Computed values

formula & symmetry & system & method & volume per atom [Å³ per atom] \\
\hline
Ru2NiSi2 & I4mm, No. 107 & - & PBEsol & 12.0 \\
Zr2TiCu3 & P4/mmm & - & r²SCAN & 16.3 \\
IrNi6Au & P4/mmm, No. 123 & - & HSE06 & 12.7 \\
Ir3Ni & R-3m, No. 166 & - & PBEsol & 13.3 \\
Ni2CoAl3 & P3m1 & - & AM05 & 12.4 \\
FePt2Ni & I4/mmm, No. 139 & - & BLYP & 14.5 \\
ZnSc2Zr & P4/mmm & - & r²SCAN & 21.3 \\
Cd5HgO6 & C2/m, No. 12 & - & PBEsol & 13.3 \\
Ba2Y2Si2O & I4/mmm, No. 139 & - & rMS-RPBEl & 28.0 \\
Pb2Se3 & R-3c, No. 167 & (0001) plane strained biaxially by +1% & rev-vdW-DF2 & 31.4 \\
Fe8Al3 & R-3m, No. 166 & ferromagnetic configuration & OFR2 & 11.6 \\
Lu6O6SeS2 & P-31m & - & r²SCAN-L & 15.7 \\
silver tetracyanoborate & P-43m, No. 215 & 1.5 GPa & r²SCAN & 18.2 \\
SrPdS2O & Cmcm, No. 63 & - & r²SCAN+rVV10 & 18.4 \\
Co2PdSe4 & P-1, No. 2 & chemically ordered, P-1 & PBEsol & 16.9 \\
Mn2FePtNi8 & Cm, No. 8 & - & r²SCAN & 11.6 \\